With PBE, we obtain for Nb substituting for Mo in a sheet of MoSe2 (14.3% Nb) an E_vac − EF of 5.41 eV.
Calculations on a Sn5Li2(100) slab [P4/mbm] (15.3 Å thick film) with r2SCAN yield an E_vac − EF of 3.77 eV.